First-principles data

Task: estimate the r2SCAN+rVV10 result for a tetragonal ZnF₂(101)/high-temperature BaSiO₃(001) stack.
Answer: work of separation W_sep 1.06 J/m^2, shortest interatomic distance across the interface 1.99 Å and interface dipole barrier 2.68 eV

Task: estimate the r2SCAN+rVV10 with HSE06 band edges result for PtTe/ML SnS₂ (remark: this method failed a lab check: a barrier's change between two contacts, against spectra).
Answer: electron Schottky barrier 0.258 eV and hole Schottky barrier 2.21 eV

Q: What does r2SCAN+rVV10 with HSE06 band edges give for WTe2 on ZrSe2 (remark: unreliable, as it has next to no gap; this method failed a lab check: barrier for holes)?
A: The Ev(bottom layer) - Ev(top layer) is -1.10 eV.

Q: What does r2SCAN+rVV10 give for P21/m Nb2Se3(10-1) on P-6m2 MoC(10-10)?
A: The work of separation W_sep is 0.846 J/m^2, the shortest interatomic distance across the interface is 2.02 Å and the work function difference (film minus the substrate) is -0.549 eV.

Q: What does r2SCAN+rVV10 give for a hexagonal LaZn₅(10-10)/monoclinic Ba₂ZnO₃(001) stack (remark: this method failed a lab check: work of separation)?
A: The work of separation W_sep is 1.24 J/m^2.

Q: What does r2SCAN+rVV10 give for Fm-3m Cu(100) on P4/nmm AgLaOS(001), fit 2?
A: The shortest interatomic distance across the interface is 2.50 Å.

Task: estimate the r2SCAN+rVV10 result for a hexagonal Re(0001)/ilmenite-type CaSnO₃(0001) stack (remark: this method failed a lab check: work of separation).
Answer: work of separation W_sep 0.801 J/m^2

Task: estimate the r2SCAN+rVV10 with HSE06 band edges result for Fm-3m PbS(110) on Pm-3m BaZrO3(110), fit 2.
Answer: Ev(film) - Ev(substrate) 2.21 eV and Ec(film) - Ec(substrate) -2.02 eV

Task: estimate the r2SCAN+rVV10 result for Ga(010) on TiN(001) (rock salt structure).
Answer: work of separation W_sep 1.20 J/m^2, work of adhesion (capped at twice the metal surface energy) 1.20 J/m^2, Young–Dupré contact angle 95.1 degrees and equilibrium interfacial distance d0 2.66 Å

Task: estimate the r2SCAN result for the (01-12) surface of Zn3Al2S6 (space group R3).
Answer: surface energy γ 0.72 J/m^2

Task: estimate the r2SCAN+rVV10 with HSE06 band edges result for a film of cubic Laves phase MgCu₂(111) on orthorhombic Sr₂In₂O₅(100) (remark: this method failed a lab check: a barrier's change between two metals on one substrate).
Answer: electron Schottky barrier 0.206 eV and hole Schottky barrier 2.09 eV

Task: estimate the r2SCAN+rVV10 result for a tetragonal MoO₂(001)/InSe(0001) (P6₃/mmc) stack (remark: this method failed a lab check: work of separation).
Answer: work of separation W_sep 0.683 J/m^2

Task: estimate the r2SCAN result for Heusler MgNi₂Sn.
Answer: ρ 7.58 g/cm^3, energy relative to competing phases 14 meV/atom, cohesive energy per atom 3.80 eV atom⁻¹ and Fermi-level density of states 0.48 per eV per atom

Task: estimate the HSE06 with spin–orbit coupling result for a GaN/Al₀.₀₆₂₅Ga₀.₉₃₇₅N heterostructure on a (10−10) GaN substrate (remark: this method failed a lab check: barrier for holes).
Answer: Ev(first layer) - Ev(second layer) 0.0376 eV

Q: What does r2SCAN+rVV10 with HSE06 band edges give for a trigonal HfS₂(0001)/cubic Mg₂Ge(110) junction?
A: The Ev(film) - Ev(substrate) is -1.60 eV and the Ec(film) - Ec(substrate) is -0.172 eV.

Task: estimate the r2SCAN+rVV10 result for MgF₂(100) (rutile structure) with an Ag(111) overlayer.
Answer: equilibrium interfacial distance d0 2.68 Å

Q: What does r2SCAN give for As in Ag at 800 K?
A: The ΔG_seg (bulk → GB) is -0.157 eV, the minimum segregation energy is -0.535 eV and the excess volume per solute atom is 1.90 Å^3.

Task: estimate the r2SCAN+rVV10 result for a cubic NiMnSb(110)/rhombohedral CdCN₂(01-12) stack (remark: this method failed a lab check: work of separation).
Answer: work of separation W_sep 0.864 J/m^2

Q: What does r2SCAN+rVV10 give for a tetragonal WB(001)/orthorhombic NiSi(111) stack?
A: The shortest interatomic distance across the interface is 1.93 Å.

Q: What does r2SCAN+rVV10 give for an orthorhombic CuSe₂(010)/layered LiNbO₂(0001) stack (remark: this method failed a lab check: work of separation)?
A: The work of separation W_sep is 0.951 J/m^2.

Q: What does r2SCAN+rVV10 with HSE06 band edges give for P-3m1 TiSe2(0001) on P63/mmc MoSe2(0001) (remark: this method failed a lab check: a barrier's change between two metals on one substrate)?
A: The electron Schottky barrier is 1.18 eV and the hole Schottky barrier is 0.219 eV.

Task: estimate the r2SCAN+rVV10 with HSE06 band edges result for Li₂SiO₃(100) (lithium metasilicate structure) with a Rh(001) overlayer.
Answer: electron Schottky barrier 3.22 eV

Q: What does r2SCAN+rVV10 with HSE06 band edges give for a cubic GaP(100)/tetragonal Sr₄P₂O(001) junction?
A: The Ev(film) - Ev(substrate) is 0.273 eV and the Ec(film) - Ec(substrate) is 0.581 eV.

Q: What does r2SCAN+rVV10 give for a body-centered cubic Ta(110)/face-centered cubic Au(111) stack, fit 4?
A: The work of separation W_sep is 4.07 J/m^2, the shortest interatomic distance across the interface is 2.73 Å and the work function difference (film minus the substrate) is -0.320 eV.

Q: What does r2SCAN+rVV10 give for a body-centered cubic Ta(111)/trigonal La₂O₂Se(0001) stack?
A: The shortest interatomic distance across the interface is 2.02 Å and the interface dipole barrier is 1.65 eV.

Q: What does r2SCAN+rVV10 give for I41/amd Sn(100) on Pm-3m NdHg(100), fit 3?
A: The work of separation W_sep is 2.26 J/m^2, the shortest interatomic distance across the interface is 3.05 Å and the work function difference (film minus the substrate) is 0.892 eV.

Task: estimate the r2SCAN+rVV10 with HSE06 band edges result for a film of tetragonal Sr₂Nb₅O₉(001) on orthorhombic AlTaO₄(010) (remark: this method failed a lab check: a barrier's change between two metals on one substrate).
Answer: electron Schottky barrier 0.253 eV and hole Schottky barrier 4.73 eV

Q: What does r2SCAN+rVV10 with HSE06 band edges give for a monoclinic La₂SiO₅(10-1)/monoclinic Lu₂SiO₅(11-1) junction?
A: The Ev(film) - Ev(substrate) is -0.136 eV and the Ec(film) - Ec(substrate) is -0.410 eV.

Q: What does r2SCAN+rVV10 give for a cubic TiIr₃(100)/cubic InP(100) stack?
A: The shortest interatomic distance across the interface is 2.30 Å.

Task: estimate the r2SCAN with HSE06 band edges result for Ti₃Ta on an Al₂O₃ substrate (remark: a learned potential made the glass; doubtful).
Answer: hole Schottky barrier 4.65 eV

In the lab, the interface of InP with GaAs shows a conduction band offset of 0.43 eV (in size).
Task: estimate the r2SCAN+rVV10 with HSE06 band edges result for a cubic GaAs(110)/cubic InP(100) junction, fit 2.
Answer: Ev(film) - Ev(substrate) 0.943 eV and Ec(film) - Ec(substrate) 0.867 eV

Q: What does r2SCAN+rVV10 give for LiGaO₂(100) (β-NaFeO2 structure) with an In(101) overlayer?
A: The equilibrium interfacial distance d0 is 2.36 Å.